First-principles data

Formula & Symmetry & Case & Method & Result \\
\hline
magnesium cadmium zinc fluoride MgCdZnF6 & P42nm & (110) surface plane & r2SCAN & ionisation energy 8.35 eV \\
ScNiC2 & P4/nmm & (001) surface & the study of adsorption in HSE06 (starting from r2SCAN's structures) & ΔE_H* (HSE06) -0.15 eV; ΔE_ads(CO) at the HSE06 level -0.68 eV; ΔE_ads(H) − ΔE_ads(CO) (HSE06) 0.53 eV \\